hydroxylated α-cristobalite SiO2(101) (single silanols, 4.9 OH/nm²), band of the O-H stretch of OH bonded to Si (one mode per cell) at the reacting site after the step Ta-O-H* + HfCl4 → Ta-O-HfCl3* + HCl (earlier: TaCl5 binds at O-H and loses Cl as HCl, then H2O replaces the grafted group's Cl with OH, releasing HCl (four times)), cell area 1.6 nm² by DFT-PBEsol (remark: not checked against measurements; the product may have lower forms; rough, from few k-points) → infrared band strength per cell, summed over the two in-plane axes 370 km/mol